Ir<sub>3</sub>Ru in I4/mmm, platinum replacing iridium (Pt<sub>Ir</sub>) (site 2 of 2), 1 in every 24 substituted by TM → N(E) within ~0.4 eV of E<sub>F</sub> 0.914 states/eV per atom
PbSSnTe in P2<sub>1</sub>/m by HSE → calculated bandgap 0.83 eV
ordered Al<sub>0.625</sub>Ga<sub>0.375</sub>As<sub>0.75</sub>Sb<sub>0.25</sub> in Cm by GGA-PBEsol → mean atomic volume 24.3 A^3/atom
RuV<sub>2</sub> in Cmcm, (001) face, film 4.2 angstroms in thickness by r²SCAN → workfunction 4.54 eV
ordered Ga<sub>0.7</sub>Al<sub>0.3</sub> in C2/m, (110) face, film 7.7 angstroms in thickness by HSE → workfunction 4.43 eV
At<sub>2</sub>Cs<sub>2</sub>ORb<sub>2</sub> in I4/mmm by r2SCAN+D4 → calculated bandgap 1.34 eV
antiperovskite Ca3SnO in Pm-3m, Bi substituting for Sn, 1 in 8 by GGA-PBEsol (remark: doubtful) → total spin moment per cell 0.240 μ_B, maximum spin magnetic moment on a single atom 0.005 μ_B
Ni4GeSi in P4mm by SCAN+rVV10 → N(E) within ~0.4 eV of E<sub>F</sub> 0.294 states/eV per atom
BaO<sub>6</sub>Ru<sub>2</sub> in Pbam by r2SCAN+D3(BJ)-ATM → N(E) within ~0.4 eV of E<sub>F</sub> 0.642 states/eV per atom
Pd<sub>3</sub>Se in Cmcm, (100) face, film 7.7 angstroms in thickness by r²SCAN → average nearest-neighbor distance 2.396 Å, film thickness measured between the outermost atomic centers 6.425 Å, smallest interatomic separation 2.358 Å
S<sub>4</sub>SnTi in Imma by GGA-PBEsol → mean atomic volume 21.2 A^3/atom
GaMn<sub>2</sub>Ta in P4/mmm, vanadium replacing tantalum, 1 in every 8 substituted by r²SCAN (remark: doubtful) → unit-cell parameter a 4.047 Å, unit-cell edge length c 3.344 Å, average nearest-neighbor distance at the 14-coordinate dopant site 2.779 Å, relative change in mean atomic volume -0.224 %